Simulation summary

1. amorphous Al2O3 with 7.2 OH per nm², Al atom (bonded to 3 C, and to O of the surface) of intact adsorbed AlMe3, coverage 0.90 per nm²: PBEsol ΔSCF on r2SCAN+rVV10 geometries (remark: its lab check passed, but had no case like this; one small patch, and a learned potential made the glass; the surface is metastable, as it has a lower form; at best metastable, as a reacted form is lower; a bond of the surface opens) Al 2p3/2 CLS relative to the substrate component -2.03 eV